Within PBEsol on rescaled r²SCAN geometries, a freestanding nanowire (growth direction [100], diameter 1.7 nm) of TaP (tantalum phosphide) in I4$_1$md (48-atom Ta$_{24}$P$_{24}$ repeat unit, axial transport at 300 K) (remark: not checked against measurements; another spin state competes) is found to have a ballistic conductance of 6.39 G₀, a ballistic conductance per cross-sectional area of 0.220 ×10¹⁵ S/m², a ratio to the bulk's ballistic conductance per area of 4.32, a ratio to the bulk's conductivity (at the same constant relaxation time) of 1.11 and a share of the ballistic conductance in the majority spin channel of 53 %.
The band of the umbrella of CH3 bonded to N (2 modes per cell) at the reacting site after the step SiMe3* → SiMe2* + Me* (earlier: SiMe3(NMe2) dissociates at its bond to NMe2) on Al(111) with no preadsorbed species (supercell cross-section 1.1 nm²) was studied in rev-vdW-DF2 (remark: such values missed their lab check in r2SCAN+rVV10; the product may have lower forms), where its harmonic wavenumber (intensity-weighted mean) equals 1388 cm-1.
the prereaction complex for the ligand exchange HfH$_2$Cl$_2$(g) + AlH$_3$(g) → HfH$_3$Cl(g) + AlH$_2$Cl(g) (in the singlet electronic state) was studied in r²SCAN-D4//ωB97X-D3(BJ) (remark: not checked against measurements), where its enthalpy at 298 K relative to the separated reactants equals -179.3 kJ/mol.
Within DFT-r2SCAN, a pair made of a vanadium-on-silicon substitution and a silicon antisite on the carbon site in 4H-silicon carbide in P6$_3$mc (4H, q = +1, sites: C (4 Si at 1.89 Å) and Si (4 C at 1.88–1.89 Å)) (remark: such values missed their lab check) is found to have an initial-state C 1s binding-energy shift from the perfect crystal (mean over 3 atoms 2.2 Å from the defect's centre) of 0.64 eV, an initial-state C 1s binding-energy shift from the perfect crystal (mean over 4 atoms 3.5 Å from the defect's centre, the lower in value of 2 sorts there) of 0.28 eV and an initial-state C 1s binding-energy shift from the perfect crystal (one atom 3.5 Å from the defect's centre, the higher in value of 2 sorts there) of 1.34 eV.
Within HSE06-D3(BJ)//r²SCAN+rVV10, the reaction Sc* + F* + SiBr4(g) → ScBr* + SiFBr3(g) at a top Sc atom (originally bonded to 6 F) on hexacoordinate site on the (100) face of ScF$_3$ (1.62 nm^2 surface supercell) (remark: not checked against measurements) is found to have a reaction energy of the ligand's uptake of -0.48 eV.
Within r²SCAN on HSE06 geometries, Sc on Si's site in Si2N2O in Cmc21 (charge 0, spin 1/2, about C1 symmetry, nucleus: Si with 1 O at 1.61 Å and 3 N at 1.71 to 1.75 Å, 1.75 Å from the atom with the most spin) is found to have a net spin on the atom (in its Voronoi cell) of -0.007 electrons.
Within PBEsol ΔSCF on r²SCAN+rVV10 geometries, a Ti atom (in C4H13N2OTi; bonded to O and 2 N, and to 2 O of the surface) of the adsorbed product of the step O-Ti(NMe2)3* + H2O → O-Ti(NMe2)2(OH)* + HNMe2 (earlier: Ti(NMe2)4 binds at O-H and loses NMe2 as HNMe2) on amorphous Ta2O5 with 4.7 OH per nm² (coverage 0.79 per nm²) (remark: not checked against measurements; one small patch, and a learned potential made the glass; the surface is metastable, as it has a lower form; the product may have lower forms; less sure for a transition metal in a compound) is found to have a core-level Ti 2p3/2 binding-energy shift (relative to Ti bonded to 4 N in gaseous Ti(NMe2)4) of 0.95 eV.
the cleavage of the Ge–O bond by HCl in water for the Ge(OGeH$_3$)$_2$(OH)-OGeH$_3$ cluster model of GeO$_2$ (associative route in 1 M pre-associated etchant with 3 extra explicit solvent waters) was studied in ωB97M-V/SMD//B3LYP-D4 (remark: this method missed its lab check), where its electronic energy of the reactant complex relative to the separated reactants equals -56.7 kJ/mol, its electronic energy of the first transition state relative to the separated reactants (Ge-Cl forms and H transfer) equals -35.3 kJ/mol, its electronic energy of the first intermediate relative to the separated reactants (adduct) equals -54.7 kJ/mol, its electronic energy of the second intermediate relative to the separated reactants (adduct) equals -54.9 kJ/mol, its electronic energy of the second transition state relative to the separated reactants (Ge-O breaks) equals -40.2 kJ/mol and its electronic energy of the product complex relative to the separated reactants equals -47.0 kJ/mol.
S on Si's site next to Sn on Si's site in diamond cubic Si in Fd-3m (in its lowest form at each charge) was studied in DFT-r2SCAN, where its transition level above valence band (+1/0) equals 0.63 eV, its pressure coefficient of the transition level's height above the valence band (+1/0) equals -9 meV/GPa and its pressure coefficient of the transition level's depth below the conduction band (+1/0) equals -8 meV/GPa.
Within r²SCAN+rVV10, the reaction Ge-Se + HCl → Ge-Cl + H-Se of one molecule with one Ge-Se bond in GeSe glass (product of attack on a representative 2.4 Å Ge–Se bond, attacked Ge initially coordinated by 4 Se, leaving Se by 2 Ge at 98° to that bond) (remark: a learned potential made the glass) is found to have a distance from the attacked Ge to the leaving Se of 3.36 Å, a distance from the attacked Ge to the molecule's Cl of 2.25 Å, a distance from the molecule's Cl to the transferred H of 2.80 Å and a distance from the leaving Se to the transferred H of 1.48 Å.
An O atom (bonded to 3 In and 1 Ga; 2.91 Å from the defect) at an O vacancy (charge +2; the missing O was bonded to 3 In and 1 Ga; nearest metals In at 2.3 Å, In at 2.4 Å, Ga at 2.4 Å, In at 2.5 Å and Ga at 3.7 Å) in amorphous In-Ga-Zn oxide (In:Ga:Zn = 3:2:1) was studied in HSE06 on r²SCAN geometries (remark: such values missed their lab check; a learned potential made the glass; the sign means little, as η is near 1), where its quadrupole coupling C_Q of ¹⁷O equals 1.25 MHz.
Within r²SCAN+rVV10, a slab model of the antipolar orthorhombic Pbca HfO$_2$ (201) surface (free-standing, 8 cation layers) (orientation given for a 10.0 × 5.2 × 5.0 Å bulk cell, each surface carrying 3 adsorbed H$_2$O per 74 Å²) (remark: not checked against measurements; sensitive to the arrangement of H) is found to have an effective coordination number in cation layer 7 (counted from the face with the higher vacuum level) of 6.8 and an effective coordination number in cation layer 8 (counted from the face with the higher vacuum level) of 5.7.
Within r²SCAN+rVV10, a cluster of 6 aluminum atoms on the bare (001) face of C54 TiSi$_2$ (lowest-lying isomer found, unreacted with the support) (remark: this method missed its lab check; a larger cell may hold a lower, longer shape; the thin slab distorts; the surface is metastable, as it has a lower form) is found to have an energy per atom relative to the bulk metal of -0.06 eV, a binding energy per atom against free atoms (positive if bound) of 3.80 eV, an energy to split into adsorbed clusters of 4 and 2 atoms of 0.31 eV and an energy to split into adsorbed clusters of 3 and 3 atoms of 0.20 eV.
Interstitial H (charge +1; 4.6 Å into the amorphous ZrO2 from the interface; nearest its centre are H at 0.0 Å, O at 1.0 Å and O at 2.2 Å) in a stack of amorphous ZrO$_2$ on an amorphous SiO$_2$ substrate was studied in PBEsol on HSE06 geometries (remark: atoms' shifts narrowly missed their lab check; one small model of the interface), where its initial-state O 1s binding-energy shift caused by the defect (one atom 1.0 Å from the defect's centre) equals 1.41 eV, its initial-state O 1s binding-energy shift caused by the defect (one atom 2.2 Å from the defect's centre) equals 0.23 eV, its initial-state O 1s binding-energy shift caused by the defect (mean over 2 atoms 2.4 Å from the defect's centre) equals 0.20 eV, its initial-state O 1s binding-energy shift caused by the defect (one atom 2.7 Å from the defect's centre) equals 0.19 eV, its initial-state Zr 3d binding-energy shift caused by the defect (one atom 2.7 Å from the defect's centre) equals 0.30 eV and its initial-state Zr 3d binding-energy shift caused by the defect (one atom 2.8 Å from the defect's centre, the lower in value of 2 sorts there) equals 0.20 eV.
Within HSE06 ΔSCF on r²SCAN+rVV10 geometries, a W atom (in F4W; bonded to 4 F, and to 3 O of the surface) of the adsorbed product of the step WF5* → WF4* + F* (earlier: WF6 dissociates at its bond to F) on bare α-Al2O3(0001) (coverage 0.73 per nm²) (remark: not checked against measurements; the product may have lower forms; less sure, as electrons probably drifted into a level that the hole pulls down; less sure for a transition metal in a compound) is found to have a core-level W 4f7/2 binding-energy shift (relative to W bonded to 6 F in gaseous WF6) of -3.82 eV.
Within HISS, C on O's site with added F near the interface of amorphous Al2O3 on amorphous InGaZnO4 (6.3 Å into the amorphous InGaZnO4 from interface 2) (remark: one site in one model; the glass itself may hold the carrier; includes a wider rearrangement of the stack; its depth differs with its charge; the same calculation in HSE06 missed its lab check) is found to have a transition level above valence band of amorphous InGaZnO4 (+5/+3) of 2.77 eV.